Calculated properties

formula; space group; case; theory; remark; result
Sn₂AlCuO₆; #146; -; PBEsol; doubtful: the average over energy may be far from the value at the Fermi level itself, and can even change the other way; density of electronic states g(E) within roughly 0.2 eV on either side of the Fermi level 0.695 states/eV per atom
BiInCdMg; #47; -1.6% uniaxial strain along [001]; r2SCAN; -; "density of electronic states g(E) within roughly 0.2 eV on either side of the Fermi level 0.369 states/eV per atom; average Fermi velocity 10.24 10⁵ m/s"
Hf3In3Al2; P-62m; -; PBEsol; -; "density of electronic states g(E) within roughly 0.2 eV on either side of the Fermi level 0.549 states/eV per atom; Voigt–Reuss–Hill shear modulus 59.12 GPa; VRH Young's modulus 148.4 GPa; elastic stiffness constant C11 152.3 GPa; elastic stiffness constant C12 64.30 GPa; elastic stiffness constant C13 77.65 GPa"
VGeAs; #107; -; TM; doubtful: the cell isn't fully relaxed; "density of electronic states g(E) within roughly 0.2 eV on either side of the Fermi level 0.538 states/eV per atom; average Fermi velocity 3.431 10⁵ m/s"